DFT-HSE06 gives LiScVO₄ in Imma, #74 a calculated E_g (direct) of 3.03 eV.